DFT results

Formula, Method, Remark, "Activation energy Q for diffusion parallel to [001], incl. any defect formation [eV]", "Activation energy Q for diffusion parallel to [1-20], incl. any defect formation [eV]", Activation energy in the easiest direction minus the bulk value [eV], "Activation energy in the easiest direction minus the bulk value, plus the segregation energy [eV]"
Ag diffusion along the Σ5 (210)[001] symmetric tilt grain boundary in fcc Cu, RPBE, the same calculation in r2SCAN missed its lab check, 1.02, 1.02, -0.54, -1.03